LaYb3S6 [P21/m] / r2SCAN+rVV10 / maximum sphere-projected spin moment: 0.74 μB